Calculated properties

When monoclinic C16H12N2O5Pb in C2/c, monoclinic is calculated with r²SCAN+rVV10, the occupation n_6p per Pb atom is 1.0, the VBM-referenced center of mass of the occupied Pb 6p partial DOS is -3.28 eV, the occupation n_2p per C atom is 2.6, the VBM-referenced center of mass of the occupied C 2p partial DOS is -5.57 eV, the occupation n_2p per O atom is 4.6 and the VBM-referenced center of mass of the occupied O 2p partial DOS is -3.41 eV.
When hexagonal Au3Ca5 in P63/mcm, hexagonal is calculated with r2SCAN meta-GGA, the ρ × λ (worst axis) is 26.7 ×10⁻¹⁶ Ω m².
We ran r2SCAN meta-GGA on Cs4TlNp3O12 in Im-3m and found that its calculated band gap is 0.7 eV.
When monoclinic cobalt orthoarsenate in P21/c, monoclinic is calculated with r²SCAN+U, the electron effective mass along a direction 2° from [001] is 0.42 m_0 and the conduction-band effective mass normal to that direction is 0.39 m_0.
When orthorhombic GaRh5Mg6 in Immm, orthorhombic is calculated with r2SCAN meta-GGA, the L* (CIELAB colour) is 85, the CIE 1976 a* coordinate is -2, the b* value is 9 and the C* (CIELAB color) is 9.
We ran r2SCAN meta-GGA on tetragonal Ta4SiB in P4/mcc, tetragonal and found that its occupation n_5d per Ta atom is 4.0, its occupied Ta 5d band centre relative to E_F is -2.62 eV, its occupation n_3p per Si atom is 2.9, its occupied Si 3p band centre relative to E_F is -4.41 eV, its occupation n_2p per B atom is 2.6 and its occupied B 2p band centre relative to E_F is -3.69 eV.
We ran r²SCAN+rVV10 on Na2Pa2ZrSe6 in C2/m and found that its density of states at the Fermi level with spin-orbit coupling is 0.57 per eV per atom.
When V4As3 in C2/m is calculated with r2SCAN meta-GGA, the incompressibility is 107 GPa.
We ran r²SCAN+rVV10 on C10H6ClNO2 in P21/c and found that its nearest-neighbour bond length d(C–H) is 1.08 Å, its nearest-neighbour bond length d(C–O) is 1.22 Å, its nearest-neighbour bond length d(C–N) is 1.32 Å, its C–C nearest-neighbor distance is 1.36 Å and its nearest-neighbour bond length d(C–Cl) is 1.74 Å.
We ran r2SCAN meta-GGA on SrCa2In2Ge in Cmcm and found that its DOS at E_F is 0.36 per eV per atom.
When hexagonal InZnSr in P63/mmc, hexagonal is calculated with r2SCAN meta-GGA, the L* (CIELAB colour) is 80, the CIE 1976 a* coordinate is 2, the b* value is 26 and the C* (CIELAB color) is 27.
We ran r²SCAN+U on monoclinic dicobalt diphosphate in C2/c, monoclinic and found that its electron effective mass for density of states calculations is 21 m_0, its effective density of states in the conduction band at 300 K is 2.4e+21 per cm³, its gap to the next-higher conduction band in the same spin channel is 0.06 eV, its m_h* is 6.7 m_0, its hole density-of-states effective mass is 8.6 m_0 and its VB effective density of states at 300 K is 6.3e+20 per cm³.
We ran r²SCAN with spin–orbit coupling on monoclinic C7H6ClNO5 in P21, monoclinic and found that its valence-band spin-splitting energy is 3 meV and its magnitude of the conduction-band spin splitting is 0.00 meV.
We ran r2SCAN meta-GGA on orthorhombic BeZnS2 in Pmn21, orthorhombic and found that its elastic constant C11 is 154 GPa, its elastic constant C12 is 32.3 GPa, its elastic constant C13 is 62.2 GPa, its elastic constant C22 is 171 GPa, its elastic constant C23 is 67.1 GPa and its elastic constant C33 is 131 GPa.
We ran r2SCAN meta-GGA on rhombohedral Sn3FeAg2Se8 in R-3m, rhombohedral and found that its Fe spin moment magnitude (with SOC) is 3.60 μ_B.
When Ca4MgZn2 in R-3m is calculated with r2SCAN meta-GGA, the real permittivity ε′ at 633 nm is -5.9 and the imaginary dielectric function ε_2(633 nm) is 6.3.
We ran r2SCAN meta-GGA on tetragonal In3Au5Ba2 in P-4m2, tetragonal and found that its imaginary part of the interband dielectric function at 0.5 eV is 35, its imaginary part of the interband dielectric function at 0.75 eV is 37, its imaginary part of the interband dielectric function at 1 eV is 39, its imaginary part of the interband dielectric function at 1.25 eV is 29, its imaginary part of the interband dielectric function at 1.5 eV is 25 and its imaginary part of the interband dielectric function at 2 eV is 15.
When tetragonal Rh4NiCo3 in I4/mmm, tetragonal is calculated with r2SCAN meta-GGA, the L* (CIELAB colour) is 86, the CIE 1976 a* coordinate is 1, the b* value is 1 and the C* (CIELAB color) is 1.
We ran r2SCAN meta-GGA on orthorhombic Sn2IrSr in Cmcm, orthorhombic and found that its strontium electric field gradient (V_zz) is -6.99 ×10²¹ V/m², its η of the EFG at Sr is 0.79, its absolute value of the nuclear quadrupole coupling constant of strontium is 51.6 MHz, its highest nuclear quadrupole resonance frequency of strontium is 8.14 MHz, its tin electric field gradient (V_zz) is 14.5 ×10²¹ V/m² and its η of the EFG at Sn is 0.30.
We ran r2SCAN meta-GGA on tetragonal Hf2SrBaO6 in I-42m, tetragonal and found that its mean Ba Bader volume is 21.6 Å3, its mean Sr Bader volume is 17.0 Å3, its mean Hf Bader volume is 9.8 Å3 and its mean O Bader volume is 13.9 Å3.
When tetragonal ZnIr2Rh3 in P4/mmm, tetragonal is calculated with r2SCAN meta-GGA, the mean Rh Bader volume is 14.0 Å3, the mean Ir Bader volume is 14.8 Å3 and the mean Zn Bader volume is 11.1 Å3.
When orthorhombic Cr6UP4 in Pmmn, orthorhombic is calculated with r2SCAN meta-GGA, the occupation n_6d per U atom is 2.9, the occupation n_5f per U atom is 3.0, the occupied U 5f band centre relative to E_F is -0.79 eV, the occupation n_3d per Cr atom is 5.1, the occupied Cr 3d band centre relative to E_F is -2.36 eV and the occupation n_3p per P atom is 3.7.
We ran r2SCAN meta-GGA on AgC2N5 in P21/c and found that its electron effective mass for density of states calculations is 12 m_0, its effective density of states in the conduction band at 300 K is 1.1e+21 per cm³, its splitting between the lowest and second-lowest conduction bands is 0.00 eV, its m_h* is 6.9 m_0, its hole density-of-states effective mass is 15 m_0 and its VB effective density of states at 300 K is 1.4e+21 per cm³.
We ran r2SCAN meta-GGA on tetragonal BiIn2Sc5 in I4/mcm, tetragonal and found that its L* (CIELAB colour) is 74, its CIE 1976 a* coordinate is 3, its b* value is 4 and its C* (CIELAB color) is 5.
When tetragonal Mn4CrTi3 in P4/mmm, tetragonal is calculated with r2SCAN meta-GGA, the imaginary part of the interband dielectric function at 3 eV is 18 and the imaginary part of the interband dielectric function at 5 eV is 11.
When rhombohedral WEuBa2O6 in R-3, rhombohedral is calculated with r2SCAN meta-GGA, the average volume per atom is 16 Å^3/atom.
When tetragonal CuMg8 in I4/mmm, tetragonal is calculated with r2SCAN meta-GGA, the ħω_p (intraband, unscreened) is 6.84 eV, the lowest bare plasma energy over all polarisations is 6.66 eV, the energy of the lowest plasmon mode is 11.11 eV, the plasmonic figure of merit −ε′/ε″ at 633 nm is 2.5, the solar-weighted absorptance of an optically thick sample is 13 % and the luminous transmittance of a 10 nm thick film is 22 %.
We ran r2SCAN meta-GGA on tetragonal OsYPO in P4/nmm, tetragonal and found that its nearest-neighbour bond length d(Y–O) is 2.25 Å and its nearest-neighbour bond length d(Os–P) is 2.33 Å.
We ran r2SCAN meta-GGA on Pd9AuBi2 in P4/mmm and found that its ratio of absorption cross-section to particle volume for a small sphere suspended in water at wavelengths of 400 to 700 nm is 13 μm²/μm³ and its ratio of absorption cross-section to particle volume for a small sphere suspended in water at wavelengths of 700 to 1350 nm is 3.0 μm²/μm³.
We ran r²SCAN+rVV10 on hexagonal AuAgY2Se4 in P-6m2, hexagonal and found that its hull distance is 136 meV atom⁻¹, its cohesive energy is 4.59 eV per atom, its density is 5.55 g cm⁻³ and its energy of formation including the spin-orbit interaction is -1.272 eV per atom.
We ran r2SCAN meta-GGA on trigonal SnNbTiC in P-3m1, trigonal and found that its calculated band gap is 0.0 eV.
We ran r2SCAN meta-GGA on tetragonal NaBa4CuO10C2 in I-42m, tetragonal and found that its occupation n_5p per Ba atom is 5.9, its VBM-referenced center of mass of the occupied Ba 5p partial DOS is -11.19 eV, its occupation n_3d per Cu atom is 9.0, its VBM-referenced center of mass of the occupied Cu 3d partial DOS is -3.00 eV, its occupation n_2p per C atom is 1.4 and its VBM-referenced center of mass of the occupied C 2p partial DOS is -6.69 eV.